DFT results

RbLiThTe3 (#63)
functional: r2SCAN+rVV10 shifted to the HSE06 gap
static refractive index n(0): 2.53
high-frequency dielectric constant: 6.41
RI at 589 nm: 2.86
optical birefringence (λ → ∞): 0.218
birefringence value (Δn) at λ = 589 nm: 0.387
photon energy at which the direct absorption coefficient reaches 1 μm⁻¹: 2.49 eV

K2CdNp3O12 (#12)
functional: r2SCAN shifted to the HSE06 gap
static refractive index n(0): 1.95
high-frequency dielectric constant: 3.79
RI at 589 nm: 2.02
optical birefringence (λ → ∞): 0.056
birefringence value (Δn) at λ = 589 nm: 0.089
Abbe number Vd: 18

Cs3At2Br (#164)
functional: r2SCAN+rVV10 shifted to the HSE06 gap
static refractive index n(0): 1.73
high-frequency dielectric constant: 3.01
RI at 589 nm: 1.78
optical birefringence (λ → ∞): 0.005
birefringence value (Δn) at λ = 589 nm: 0.006
Abbe number Vd: 24

K3SeF (#221)
functional: r2SCAN+rVV10 shifted to the HSE06 gap
static refractive index n(0): 1.81
high-frequency dielectric constant: 3.29
RI at 589 nm: 1.88
Abbe number Vd: 15
photon energy at which the direct absorption coefficient reaches 1 μm⁻¹: 3.41 eV
calculated blueshift of the absorption onset from the bandgap: 0.02 eV

Li2Ni3GaO8 (#12)
functional: r2SCAN+U shifted to the HSE06 gap
static refractive index n(0): 2.45
high-frequency dielectric constant: 6.02
RI at 589 nm: 2.70
optical birefringence (λ → ∞): 0.202
birefringence value (Δn) at λ = 589 nm: 0.245
photon energy at which the direct absorption coefficient reaches 1 μm⁻¹: 2.33 eV

Cs2K2HgBi2 (R-3m)
functional: r2SCAN+rVV10 shifted to the HSE06 gap
static refractive index n(0): 2.60
high-frequency dielectric constant: 6.77
RI at 589 nm: 3.71
optical birefringence (λ → ∞): 0.771
birefringence value (Δn) at λ = 589 nm: 2.442
photon energy at which the direct absorption coefficient reaches 1 μm⁻¹: 1.60 eV

Mg30CoFeO32 (#123)
functional: r2SCAN+U shifted to the HSE06 gap
static refractive index n(0): 1.73
high-frequency dielectric constant: 2.98
RI at 589 nm: 1.75
optical birefringence (λ → ∞): 0.010
birefringence value (Δn) at λ = 589 nm: 0.012
Abbe number Vd: 56

Ba2Ca(VO)2(PO4)4 (#7)
functional: r2SCAN shifted to the HSE06 gap
static refractive index n(0): 1.85
high-frequency dielectric constant: 3.44
RI at 589 nm: 1.92
optical birefringence (λ → ∞): 0.041
birefringence value (Δn) at λ = 589 nm: 0.061
Abbe number Vd: 16

Mn5(SO4)(OH)8 (#2)
functional: r2SCAN+U shifted to the HSE06 gap
static refractive index n(0): 1.67
high-frequency dielectric constant: 2.78
RI at 589 nm: 1.69
optical birefringence (λ → ∞): 0.006
birefringence value (Δn) at λ = 589 nm: 0.006
Abbe number Vd: 48

Er2ZnS4 (#62)
functional: r2SCAN shifted to the HSE06 gap
static refractive index n(0): 2.32
high-frequency dielectric constant: 5.39
RI at 589 nm: 2.43
optical birefringence (λ → ∞): 0.012
birefringence value (Δn) at λ = 589 nm: 0.016
Abbe number Vd: 16

RbU(SO4)2 (#194)
functional: r2SCAN+U shifted to the HSE06 gap
static refractive index n(0): 1.70
high-frequency dielectric constant: 2.88
RI at 589 nm: 1.72
optical birefringence (λ → ∞): 0.012
birefringence value (Δn) at λ = 589 nm: 0.014
Abbe number Vd: 42

Sr2RhO5 (Pnma)
functional: r2SCAN shifted to the HSE06 gap
static refractive index n(0): 2.83
high-frequency dielectric constant: 7.99
RI at 589 nm: 3.49
optical birefringence (λ → ∞): 0.097
birefringence value (Δn) at λ = 589 nm: 0.335
photon energy at which the direct absorption coefficient reaches 1 μm⁻¹: 1.60 eV

HgAsBr (#11)
functional: r2SCAN+rVV10 shifted to the HSE06 gap
static refractive index n(0): 2.63
high-frequency dielectric constant: 6.91
RI at 589 nm: 2.99
optical birefringence (λ → ∞): 0.623
birefringence value (Δn) at λ = 589 nm: 1.056
photon energy at which the direct absorption coefficient reaches 1 μm⁻¹: 2.02 eV

NiMn2Ti3(PO4)6 (#146)
functional: r2SCAN+U shifted to the HSE06 gap
static refractive index n(0): 1.82
high-frequency dielectric constant: 3.29
RI at 589 nm: 1.86
optical birefringence (λ → ∞): 0.027
birefringence value (Δn) at λ = 589 nm: 0.028
Abbe number Vd: 23

ramsayite (Na2Ti2Si2O9)
functional: r2SCAN shifted to the HSE06 gap
static refractive index n(0): 1.87
high-frequency dielectric constant: 3.50
RI at 589 nm: 1.91
optical birefringence (λ → ∞): 0.066
birefringence value (Δn) at λ = 589 nm: 0.073
Abbe number Vd: 30
experiment: refractive index 2.01 (ramsayite, at 589 nm, anisotropic crystal)

Cs4MnF6 (R-3c)
functional: r2SCAN+U shifted to the HSE06 gap
static refractive index n(0): 1.53
high-frequency dielectric constant: 2.35
RI at 589 nm: 1.54
optical birefringence (λ → ∞): 0.000
birefringence value (Δn) at λ = 589 nm: 0.000
Abbe number Vd: 71

MgMn2Si4O12 (#5)
functional: r2SCAN+U shifted to the HSE06 gap
static refractive index n(0): 1.75
high-frequency dielectric constant: 3.08
RI at 589 nm: 1.79
optical birefringence (λ → ∞): 0.137
birefringence value (Δn) at λ = 589 nm: 0.162
Abbe number Vd: 29

Bi2AlSe4Br (#12)
functional: r2SCAN+rVV10 shifted to the HSE06 gap
static refractive index n(0): 3.17
high-frequency dielectric constant: 10.0
RI at 589 nm: 3.70
optical birefringence (λ → ∞): 0.233
birefringence value (Δn) at λ = 589 nm: 0.410
photon energy at which the direct absorption coefficient reaches 1 μm⁻¹: 2.21 eV

Cs3AcV2O8 (P-3m1)
functional: r2SCAN shifted to the HSE06 gap
static refractive index n(0): 1.82
high-frequency dielectric constant: 3.32
RI at 589 nm: 1.86
optical birefringence (λ → ∞): 0.033
birefringence value (Δn) at λ = 589 nm: 0.034
Abbe number Vd: 32

Fe3O2F4 (Cmmm)
functional: r2SCAN+U shifted to the HSE06 gap
static refractive index n(0): 1.92
high-frequency dielectric constant: 3.67
RI at 589 nm: 2.03
optical birefringence (λ → ∞): 0.193
birefringence value (Δn) at λ = 589 nm: 0.306
photon energy at which the direct absorption coefficient reaches 1 μm⁻¹: 2.52 eV

Ge2IBr3 (#12)
functional: r2SCAN+rVV10 shifted to the HSE06 gap
static refractive index n(0): 2.46
high-frequency dielectric constant: 6.07
RI at 589 nm: 2.65
optical birefringence (λ → ∞): 0.149
birefringence value (Δn) at λ = 589 nm: 0.196
Abbe number Vd: 10

ZnSe2O5 (#15)
functional: r2SCAN shifted to the HSE06 gap
static refractive index n(0): 1.96
high-frequency dielectric constant: 3.85
RI at 589 nm: 2.01
optical birefringence (λ → ∞): 0.236
birefringence value (Δn) at λ = 589 nm: 0.266
Abbe number Vd: 28

AgTaO2F2 (#11)
functional: r2SCAN shifted to the HSE06 gap
static refractive index n(0): 1.84
high-frequency dielectric constant: 3.38
RI at 589 nm: 1.87
optical birefringence (λ → ∞): 0.192
birefringence value (Δn) at λ = 589 nm: 0.209
Abbe number Vd: 37

GdOS (Cmce)
functional: r2SCAN shifted to the HSE06 gap
static refractive index n(0): 2.33
high-frequency dielectric constant: 5.45
RI at 589 nm: 2.42
optical birefringence (λ → ∞): 0.272
birefringence value (Δn) at λ = 589 nm: 0.319
photon energy at which the direct absorption coefficient reaches 1 μm⁻¹: 3.21 eV

C10H18Cu2N4O10 (#2)
functional: r2SCAN+rVV10 shifted to the HSE06 gap
static refractive index n(0): 1.68
high-frequency dielectric constant: 2.83
RI at 589 nm: 1.71
optical birefringence (λ → ∞): 0.203
birefringence value (Δn) at λ = 589 nm: 0.226
Abbe number Vd: 32

Y4Al4O11 (Pm)
functional: r2SCAN shifted to the HSE06 gap
static refractive index n(0): 2.10
high-frequency dielectric constant: 4.42
RI at 589 nm: 2.21
optical birefringence (λ → ∞): 0.106
birefringence value (Δn) at λ = 589 nm: 0.195
Abbe number Vd: 9.9

Cs2SrCuCl6 (#139)
functional: r2SCAN+rVV10 shifted to the HSE06 gap
static refractive index n(0): 1.71
high-frequency dielectric constant: 2.91
RI at 589 nm: 1.74
optical birefringence (λ → ∞): 0.087
birefringence value (Δn) at λ = 589 nm: 0.115
Abbe number Vd: 21

TlNdAg2S3 (Pnma)
functional: r2SCAN shifted to the HSE06 gap
static refractive index n(0): 2.70
high-frequency dielectric constant: 7.30
RI at 589 nm: 2.99
optical birefringence (λ → ∞): 0.003
birefringence value (Δn) at λ = 589 nm: 0.073
photon energy at which the direct absorption coefficient reaches 1 μm⁻¹: 2.38 eV

cubic double perovskite Sr2ZnMoO6
functional: r2SCAN shifted to the HSE06 gap
static refractive index n(0): 2.20
high-frequency dielectric constant: 4.86
RI at 589 nm: 2.30
Abbe number Vd: 17
photon energy at which the direct absorption coefficient reaches 1 μm⁻¹: 3.68 eV
calculated blueshift of the absorption onset from the bandgap: 0.14 eV

BaFe4InO7 (#4)
functional: r2SCAN+U shifted to the HSE06 gap
static refractive index n(0): 2.13
high-frequency dielectric constant: 4.52
RI at 589 nm: 2.38
optical birefringence (λ → ∞): 0.049
birefringence value (Δn) at λ = 589 nm: 0.237
photon energy at which the direct absorption coefficient reaches 1 μm⁻¹: 2.16 eV

dimorphite (As4S3)
functional: r2SCAN+rVV10 shifted to the HSE06 gap
static refractive index n(0): 2.59
high-frequency dielectric constant: 6.71
RI at 589 nm: 2.79
optical birefringence (λ → ∞): 0.059
birefringence value (Δn) at λ = 589 nm: 0.057
photon energy at which the direct absorption coefficient reaches 1 μm⁻¹: 3.08 eV

Cs2NiO2 (#139)
functional: r2SCAN+U+rVV10 shifted to the HSE06 gap
static refractive index n(0): 1.79
high-frequency dielectric constant: 3.19
RI at 589 nm: 1.83
optical birefringence (λ → ∞): 0.228
birefringence value (Δn) at λ = 589 nm: 0.271
Abbe number Vd: 23